Computed values

Crystal, Symmetry, Case, Method, Remark, Defect formation energy [eV]
La3Si3Sb, P-6m2, "neutral C interstitial, 28-atom cell, from the pure elements", DFT-LDA, -, 1.34
Cd2 Se3 Te1 Zn2, "P3m1, #156", "neutral zinc vacancy defect (Vac_Zn) (next to 1 Se and 3 Te), relative to the pure elements, supercell of 32 atoms", DFT (PBE), doubtful: it includes the strain energy of another functional's geometry, 2.04
ordered CdAs0.5P1.5, "C2, #5", "neutral native phosphorus interstitial (P_i), relative to the pure elements, supercell of 24 atoms", PET-MAD-S 1.6 (machine-learned potential), -, 1.33
Ta5Si3, Fmmm, "neutral Ta vacancy (4-fold site), 32-atom cell, Si-rich", MACE-MPA-0 (machine-learned potential), -, 1.35
Ni4InSb, P-6m2, "neutral In-on-Sb antisite, 36-atom cell, from the pure elements", r2SCAN meta-GGA, doubtful: it includes the strain energy of another functional's geometry, 0.14
Pd1 S1 Se1, "P2_1/c, #14", "neutral palladium vacancy defect (Vac_Pd) (next to 4 S), relative to the pure elements, supercell of 24 atoms", RPBE, doubtful: it includes the strain energy of another functional's geometry, 0.92
WMoSTe3, P3m1, "neutral Mo vacancy, 24-atom cell, from the pure elements", r2SCAN+rVV10, doubtful: it includes the strain energy of another functional's geometry, 3.15
tetragonal WSi2, -, "neutral silicon vacancy defect (Vac_Si), 27-atom simulation cell, Si-rich chemical potentials", DFT (PBE), -, 2.47